Relaxed structures from a DFT study of CoCp2 adsorbed on Si(100)-(2×1), with one H on each dimer atom

They can include metastable forms and reference structures, such as a clean host or a free molecule. Learned potentials proposed many of the starting structures, and made any amorphous part.

A slab (C10CoH34Si56, net moment 1 μB), relaxed in r2SCAN+rVV10 with the first 32 atoms held:
101
Lattice="10.8715 0 0 0 10.8715 0 0 0 31" pbc="T T F"
H 0.806 0.806 5.006
H 6.239 0.804 5
H 1.912 1.912 5.006
H 7.35 1.914 5
H 3.524 3.524 5.006
H 8.957 3.522 5
H 4.63 4.63 5.006
H 10.068 4.632 5
H 0.804 6.239 5
H 6.242 6.242 5.006
H 7.348 7.348 5.006
H 1.914 7.35 5
H 3.522 8.957 5
H 8.959 8.959 5.006
H 4.632 10.068 5
H 10.066 10.066 5.006
Si 0 0 5.928
Si 5.436 0 5.928
Si 2.718 2.718 5.928
Si 8.154 2.718 5.928
Si 0 5.436 5.928
Si 5.436 5.436 5.928
Si 2.718 8.154 5.928
Si 8.154 8.154 5.928
Si 4.077 1.359 7.287
Si 9.513 1.359 7.287
Si 1.359 4.077 7.287
Si 6.795 4.077 7.287
Si 4.077 6.795 7.287
Si 9.513 6.795 7.287
Si 1.359 9.513 7.287
Si 6.795 9.513 7.287
Si 8.131 0.024 8.642
Si 5.459 2.695 8.642
Si 10.849 2.741 8.643
Si 8.177 5.413 8.643
Si 2.695 5.459 8.642
Si 0.024 8.13 8.642
Si 5.413 8.177 8.643
Si 2.741 10.849 8.643
Si 1.359 1.36 9.918
Si 4.078 4.077 9.915
Si 6.796 6.795 9.918
Si 9.513 9.513 9.915
Si 6.796 1.36 10.081
Si 9.514 4.078 10.084
Si 1.36 6.795 10.081
Si 4.078 9.513 10.083
Si 2.721 2.719 11.228
Si 5.435 5.435 11.228
Si 8.155 8.156 11.228
Si 0 10.87 11.228
Si 5.438 0.002 11.48
Si 8.154 2.718 11.482
Si 0.002 5.437 11.482
Si 2.718 8.153 11.48
Si 9.589 1.28 12.72
Si 4.004 1.438 12.72
Si 1.441 4.003 12.72
Si 6.717 4.153 12.721
Si 4.153 6.718 12.72
Si 9.44 6.877 12.72
Si 6.874 9.439 12.72
Si 1.283 9.588 12.719
Si 2.216 0.505 13.932
Si 0.516 2.205 13.923
Si 4.929 3.225 13.941
Si 3.23 4.93 13.941
Si 7.642 5.951 13.924
Si 5.941 7.651 13.932
Si 10.367 8.665 13.94
Si 8.661 10.364 13.941
H 2.587 0.133 15.331
H 0.141 2.58 15.317
H 5.307 2.842 15.335
H 2.853 5.311 15.336
H 8.019 5.575 15.317
H 5.57 8.022 15.331
H 10.748 8.288 15.335
H 8.279 10.742 15.335
H 8.317 2.863 15.598
H 10.753 5.29 15.572
C 8.309 2.868 16.678
C 10.759 5.311 16.651
H 9.179 6.798 17.148
H 9.913 1.401 17.202
H 1.358 3.713 17.179
H 6.831 4.456 17.176
C 9.168 2.11 17.53
C 7.542 3.715 17.509
C 0.653 4.462 17.506
C 9.922 6.09 17.481
Co 9.541 4.098 17.875
C 8.835 2.399 18.893
C 7.858 3.414 18.881
C 0.381 4.814 18.868
C 10.238 5.792 18.854
H 7.428 3.899 19.744
H 0.816 4.352 19.74
H 9.764 6.234 19.716
H 9.308 1.973 19.764

A slab (C10CoH34Si56, net moment 1 μB), relaxed in r2SCAN+rVV10 with the first 32 atoms held:
101
Lattice="10.8715 0 0 0 10.8715 0 0 0 31" pbc="T T F"
H 0.806 0.806 5.006
H 6.239 0.804 5
H 1.912 1.912 5.006
H 7.35 1.914 5
H 3.524 3.524 5.006
H 8.957 3.522 5
H 4.63 4.63 5.006
H 10.068 4.632 5
H 0.804 6.239 5
H 6.242 6.242 5.006
H 7.348 7.348 5.006
H 1.914 7.35 5
H 3.522 8.957 5
H 8.959 8.959 5.006
H 4.632 10.068 5
H 10.066 10.066 5.006
Si 0 0 5.928
Si 5.436 0 5.928
Si 2.718 2.718 5.928
Si 8.154 2.718 5.928
Si 0 5.436 5.928
Si 5.436 5.436 5.928
Si 2.718 8.154 5.928
Si 8.154 8.154 5.928
Si 4.077 1.359 7.287
Si 9.513 1.359 7.287
Si 1.359 4.077 7.287
Si 6.795 4.077 7.287
Si 4.077 6.795 7.287
Si 9.513 6.795 7.287
Si 1.359 9.513 7.287
Si 6.795 9.513 7.287
Si 8.13 0.023 8.643
Si 5.459 2.693 8.642
Si 10.849 2.742 8.643
Si 8.177 5.415 8.642
Si 2.694 5.458 8.643
Si 0.022 8.131 8.643
Si 5.414 8.178 8.643
Si 2.743 10.849 8.642
Si 1.363 1.361 9.915
Si 4.075 4.073 9.915
Si 6.796 6.796 9.918
Si 9.512 9.512 9.918
Si 6.793 1.358 10.083
Si 9.513 4.079 10.082
Si 1.357 6.795 10.082
Si 4.079 9.514 10.083
Si 0.005 0 11.222
Si 2.719 2.717 11.233
Si 5.436 5.431 11.222
Si 8.153 8.154 11.235
Si 5.435 0.001 11.488
Si 8.152 2.72 11.477
Si -0.001 5.437 11.484
Si 2.716 8.155 11.477
Si 9.595 1.287 12.706
Si 3.999 1.437 12.731
Si 1.435 4.001 12.723
Si 6.714 4.151 12.719
Si 4.149 6.712 12.706
Si 9.436 6.872 12.728
Si 6.871 9.436 12.731
Si 1.285 9.593 12.719
Si 2.206 0.51 13.943
Si 0.504 2.211 13.936
Si 4.926 3.231 13.943
Si 3.225 4.932 13.935
Si 7.642 5.938 13.936
Si 5.933 7.634 13.927
Si 10.37 8.665 13.936
Si 8.674 10.374 13.926
H 2.573 0.134 15.341
H 0.116 2.585 15.33
H 5.302 2.863 15.341
H 2.85 5.32 15.329
H 8.01 5.564 15.336
H 5.533 7.988 15.321
H 10.744 8.297 15.336
H 8.319 10.773 15.321
H 5.735 10.564 15.489
H 8.016 8.278 16.207
C 5.564 10.753 16.539
H 7.019 1.523 16.987
H 3.92 9.311 17.031
C 6.233 0.867 17.325
C 7.871 8.439 17.265
C 4.585 10.098 17.351
H 9.375 10.031 17.727
H 6.268 6.956 17.765
C 6.955 7.72 18.095
C 8.609 9.355 18.073
Co 6.543 9.786 18.061
C 5.759 0.733 18.649
C 4.732 10.594 18.663
C 7.042 8.275 19.389
C 8.061 9.294 19.373
H 6.101 1.291 19.507
H 4.183 10.269 19.533
H 6.444 7.998 20.243
H 8.352 9.901 20.217
